Simulation summary

compound & space group & method & result \\
\hline
Ba$_3$Pd$_3$Ga$_8$ & Immm & r2SCAN meta-GGA & unscreened plasma energy of free electrons 3.26 eV; least unscreened plasma energy over polarisations 2.87 eV; lowest plasmon 11.46 eV; plasmonic quality −ε1/ε2 at 633 nm 0.03; sunlight absorbed by an opaque piece 44 %; daylight through a 10 nm film 23 % \\
Zr$_2$ZnIn$_3$ & Cmmm & r2SCAN meta-GGA & unscreened plasma energy of free electrons 4.25 eV; least unscreened plasma energy over polarisations 3.57 eV; lowest plasmon 13.58 eV; sunlight absorbed by an opaque piece 46 %; daylight through a 10 nm film 21 %; width of hyperbolic range 0.00 eV \\
Sr2ScPt3As4 & P-4m2 & r2SCAN meta-GGA & unscreened plasma energy of free electrons 3.01 eV; least unscreened plasma energy over polarisations 1.21 eV; lowest plasmon 13.79 eV; sunlight absorbed by an opaque piece 53 %; daylight through a 10 nm film 37 %; width of hyperbolic range 0.00 eV \\
Lu$_3$NiGa$_5$ & P$\bar{6}$2m & r2SCAN meta-GGA & unscreened plasma energy of free electrons 3.03 eV; lowest plasmon 15.03 eV; sunlight absorbed by an opaque piece 45 %; daylight through a 10 nm film 20 %; width of hyperbolic range 0.00 eV; mean interband ε2 from 800 to 2500 nm 26 \\
YNi$_2$As$_2$ & I4/mmm & r2SCAN meta-GGA & unscreened plasma energy of free electrons 4.27 eV; least unscreened plasma energy over polarisations 4.06 eV; lowest plasmon 17.55 eV; sunlight absorbed by an opaque piece 45 %; daylight through a 10 nm film 31 %; width of hyperbolic range 0.00 eV \\
Ba2CdAl7 & P-4m2 & r2SCAN meta-GGA & unscreened plasma energy of free electrons 3.57 eV; least unscreened plasma energy over polarisations 1.61 eV; lowest plasmon 11.53 eV; sunlight absorbed by an opaque piece 41 %; daylight through a 10 nm film 14 %; width of hyperbolic range 0.00 eV \\
BaGaBi2 & C2/c & r2SCAN+rVV10 & unscreened plasma energy of free electrons 3.29 eV; least unscreened plasma energy over polarisations 2.33 eV; lowest plasmon 10.83 eV; sunlight absorbed by an opaque piece 48 %; daylight through a 10 nm film 19 %; width of hyperbolic range 0.00 eV \\
Hf$_6$CoSn$_2$ & P$\bar{6}$2m & r2SCAN meta-GGA & unscreened plasma energy of free electrons 4.08 eV; least unscreened plasma energy over polarisations 1.90 eV; lowest plasmon 17.44 eV; sunlight absorbed by an opaque piece 46 %; daylight through a 10 nm film 26 %; width of hyperbolic range 0.00 eV \\
Sc$_2$Au$_4$Al$_3$ & Cmce & r2SCAN meta-GGA & unscreened plasma energy of free electrons 3.13 eV; least unscreened plasma energy over polarisations 2.39 eV; lowest plasmon 12.21 eV; plasmonic quality −ε1/ε2 at 633 nm 0.25; sunlight absorbed by an opaque piece 39 %; daylight through a 10 nm film 32 % \\
Sc$_4$SbS$_3$ & P6$_3$/mmc & r2SCAN meta-GGA & unscreened plasma energy of free electrons 3.43 eV; least unscreened plasma energy over polarisations 1.56 eV; lowest plasmon 18.81 eV; plasmonic quality −ε1/ε2 at 633 nm 0.65; sunlight absorbed by an opaque piece 42 %; daylight through a 10 nm film 56 % \\
Ba3Zn3Al & Cmcm & r2SCAN meta-GGA & unscreened plasma energy of free electrons 1.93 eV; least unscreened plasma energy over polarisations 1.23 eV; lowest plasmon 9.43 eV; plasmonic quality −ε1/ε2 at 633 nm 0.51; sunlight absorbed by an opaque piece 40 %; daylight through a 10 nm film 35 % \\
NbIr$_5$Al$_4$ & P4/mmm & r2SCAN meta-GGA & unscreened plasma energy of free electrons 5.35 eV; least unscreened plasma energy over polarisations 5.08 eV; sunlight absorbed by an opaque piece 47 %; daylight through a 10 nm film 28 %; width of hyperbolic range 0.00 eV; mean interband ε2 from 800 to 2500 nm 16 \\
AuBiAs & P3m1 & r2SCAN meta-GGA & unscreened plasma energy of free electrons 7.63 eV; least unscreened plasma energy over polarisations 6.91 eV; lowest plasmon 11.58 eV; plasmonic quality −ε1/ε2 at 633 nm 1.7; sunlight absorbed by an opaque piece 16 %; daylight through a 10 nm film 14 % \\
BaZn$_2$AlSi & I4mm & r2SCAN meta-GGA & unscreened plasma energy of free electrons 4.31 eV; least unscreened plasma energy over polarisations 3.36 eV; lowest plasmon 12.06 eV; sunlight absorbed by an opaque piece 46 %; daylight through a 10 nm film 22 %; width of hyperbolic range 0.00 eV \\
CsCl-type ZrRu & - & r2SCAN meta-GGA & unscreened plasma energy of free electrons 4.79 eV; lowest plasmon 11.54 eV; sunlight absorbed by an opaque piece 45 %; daylight through a 10 nm film 22 %; mean interband ε2 from 800 to 2500 nm 29 \\
TiTa2Al2 & P4/mbm & r2SCAN meta-GGA & unscreened plasma energy of free electrons 3.94 eV; least unscreened plasma energy over polarisations 2.63 eV; lowest plasmon 18.57 eV; sunlight absorbed by an opaque piece 48 %; daylight through a 10 nm film 28 %; width of hyperbolic range 0.00 eV \\
BaAu$_3$Zn$_2$ & Cmcm & r2SCAN meta-GGA & unscreened plasma energy of free electrons 3.81 eV; least unscreened plasma energy over polarisations 3.12 eV; plasmonic quality −ε1/ε2 at 633 nm 0.52; sunlight absorbed by an opaque piece 36 %; daylight through a 10 nm film 29 %; width of hyperbolic range 0.00 eV \\
YScMo$_2$C$_3$ & Cm & r2SCAN meta-GGA & unscreened plasma energy of free electrons 2.59 eV; least unscreened plasma energy over polarisations 1.94 eV; lowest plasmon 17.62 eV; sunlight absorbed by an opaque piece 51 %; daylight through a 10 nm film 29 %; width of hyperbolic range 0.00 eV \\
CrRh$_5$Pd$_2$ & I4/mmm & r2SCAN meta-GGA & unscreened plasma energy of free electrons 6.29 eV; least unscreened plasma energy over polarisations 5.52 eV; lowest plasmon 8.93 eV; plasmonic quality −ε1/ε2 at 633 nm 0.73; sunlight absorbed by an opaque piece 22 %; daylight through a 10 nm film 12 % \\
MnRuGe & P-62m & r2SCAN meta-GGA & unscreened plasma energy of free electrons 2.97 eV; least unscreened plasma energy over polarisations 2.31 eV; lowest plasmon 20.11 eV; sunlight absorbed by an opaque piece 49 %; daylight through a 10 nm film 18 %; width of hyperbolic range 0.00 eV \\
NiPS & Pmn2$_1$ & r2SCAN meta-GGA & unscreened plasma energy of free electrons 3.44 eV; least unscreened plasma energy over polarisations 3.19 eV; lowest plasmon 22.14 eV; sunlight absorbed by an opaque piece 52 %; daylight through a 10 nm film 33 %; width of hyperbolic range 0.00 eV \\
Rh2CuSn & P4/mmm & r2SCAN meta-GGA & unscreened plasma energy of free electrons 3.71 eV; least unscreened plasma energy over polarisations 3.54 eV; lowest plasmon 18.11 eV; sunlight absorbed by an opaque piece 45 %; daylight through a 10 nm film 24 %; width of hyperbolic range 0.00 eV \\
Gd$_2$MgGe$_2$ & P4/mbm & r2SCAN meta-GGA & unscreened plasma energy of free electrons 2.07 eV; lowest plasmon 14.60 eV; sunlight absorbed by an opaque piece 54 %; daylight through a 10 nm film 24 %; mean interband ε2 from 800 to 2500 nm 17 \\
Pd$_6$Pt$_5$In & Cmmm & r2SCAN meta-GGA & unscreened plasma energy of free electrons 5.00 eV; least unscreened plasma energy over polarisations 4.47 eV; plasmonic quality −ε1/ε2 at 633 nm 0.90; sunlight absorbed by an opaque piece 25 %; daylight through a 10 nm film 22 %; width of hyperbolic range 0.00 eV \\
MnCo2Al3 & P4/mmm & r2SCAN meta-GGA & unscreened plasma energy of free electrons 3.58 eV; least unscreened plasma energy over polarisations 1.51 eV; lowest plasmon 20.00 eV; sunlight absorbed by an opaque piece 48 %; daylight through a 10 nm film 31 %; width of hyperbolic range 0.00 eV \\
Ni$_6$ZnAl & P4/mmm & r2SCAN meta-GGA & unscreened plasma energy of free electrons 4.93 eV; least unscreened plasma energy over polarisations 4.73 eV; lowest plasmon 13.59 eV; plasmonic quality −ε1/ε2 at 633 nm 0.53; sunlight absorbed by an opaque piece 32 %; daylight through a 10 nm film 21 % \\
Pd7SbP2 & I4/mmm & r2SCAN meta-GGA & unscreened plasma energy of free electrons 4.46 eV; least unscreened plasma energy over polarisations 2.17 eV; lowest plasmon 16.56 eV; plasmonic quality −ε1/ε2 at 633 nm 0.22; sunlight absorbed by an opaque piece 40 %; daylight through a 10 nm film 32 % \\
BaPd$_2$H$_4$ & I4$_1$/a & r2SCAN meta-GGA & unscreened plasma energy of free electrons 2.47 eV; least unscreened plasma energy over polarisations 2.19 eV; lowest plasmon 19.98 eV; plasmonic quality −ε1/ε2 at 633 nm 0.21; sunlight absorbed by an opaque piece 55 %; daylight through a 10 nm film 58 % \\
Ca3Ni4B4N3 & I4/mmm & r2SCAN meta-GGA & unscreened plasma energy of free electrons 3.47 eV; least unscreened plasma energy over polarisations 1.51 eV; lowest plasmon 13.26 eV; sunlight absorbed by an opaque piece 52 %; daylight through a 10 nm film 34 %; width of hyperbolic range 0.20 eV \\
ordered Mg$_{1.5}$Zn$_{2.5}$Ga & C2/c & r2SCAN meta-GGA & unscreened plasma energy of free electrons 5.51 eV; least unscreened plasma energy over polarisations 4.82 eV; lowest plasmon 12.40 eV; plasmonic quality −ε1/ε2 at 633 nm 1.3; sunlight absorbed by an opaque piece 18 %; daylight through a 10 nm film 12 % \\
Rh$_5$Zn & C2/m & r2SCAN meta-GGA & unscreened plasma energy of free electrons 4.70 eV; least unscreened plasma energy over polarisations 4.17 eV; lowest plasmon 23.58 eV; plasmonic quality −ε1/ε2 at 633 nm 1.0; sunlight absorbed by an opaque piece 21 %; daylight through a 10 nm film 15 % \\
Ca2Pt5Cu2In & P4/mbm & r2SCAN meta-GGA & unscreened plasma energy of free electrons 3.72 eV; least unscreened plasma energy over polarisations 3.29 eV; lowest plasmon 11.23 eV; plasmonic quality −ε1/ε2 at 633 nm 0.22; sunlight absorbed by an opaque piece 38 %; daylight through a 10 nm film 25 % \\